Simulation summary

a-InGaZnO4 (low density, 5.24 g/cc), In atom (with a share of the trapped electrons; neighbours O at 2.08, 2.30, 2.40 and 2.42 Å; nearest metal Zn at 2.78 Å; 4.0 Å from the defect) at interstitial H (charge -1; as a hydroxyl; nearest metals Ga at 2.4 Å, Zn at 2.5 Å, Ga at 2.6 Å, Zn at 2.6 Å and Zn at 3.0 Å) by r2SCAN (remark: a learned potential made the glass; metals trap two of the electrons, and in HSE06 such forms are almost never as stable as charge +1; includes a lasting rearrangement of the glass) → gain of s electrons in the atom's sphere (relative to the same atom without the defect) 0.19